Calculated properties

DFT-HSE06 predicts that the (101̄0) facet of SnCo in P6₃/mmc (13.3 Å thick) (remark: doubtful: it includes the strain energy of another functional's geometry) has a specific surface energy of 1.42 J/m².
DFT-r2SCAN predicts that the (112̄0) facet of Sn₄AuNi₂ in R3̄m (10.5 Å thick) has a specific surface energy of 0.89 J/m².
DFT-r2SCAN gives the (010) surface of GaAl4PAs4 in Cm (8.0 Å film) a specific surface energy of 0.86 J/m².
DFT-PBEsol predicts that the (100) facet of Pd₂PuSi₂ in I4/mmm (8.1 Å thick) (remark: not the ground state) has a specific surface energy of 1.72 J/m².
DFT-HSE06 predicts that the (100) facet of Ag₂SiS₃ in Cmc2₁ (11.4 Å thick) has a specific surface energy of 0.11 J/m².
rMS-RPBEl predicts that the (0001) facet of Mg₄Ca₃ in P6₃/m (10.9 Å thick) (remark: doubtful: it includes the strain energy of another functional's geometry) has a specific surface energy of 0.50 J/m².
DFT-HSE06 gives the (110) facet of SnAg₄Sb in P4/mmm (5.2 Å thick) (remark: doubtful: it includes the strain energy of another functional's geometry) a specific surface energy of 0.40 J/m².
DFT (LDA) gives the (010) facet of NiHfGe in Pnma (3.8 Å thick) (remark: doubtful: it includes the strain energy of another functional's geometry) a specific surface energy of 2.23 J/m².